Computed values

Within r2SCAN+rVV10, SrAl2Te4 (I422) (remark: without LO-TO splitting) is found to have a highest optical phonon frequency at Γ of 354 cm-1.
Within r2SCAN+rVV10, CsMnP (P4/nmm, tetragonal) is found to have a phonon free energy Fph(50 K) of 29 meV/atom, a phonon free energy Fph(100 K) of 23 meV/atom, a phonon free energy Fph(200 K) of 1 meV/atom, a phonon free energy Fph(298 K) of -32 meV/atom, a phonon free energy Fph(600 K) of -176 meV/atom and a phonon free energy Fph(1000 K) of -427 meV/atom.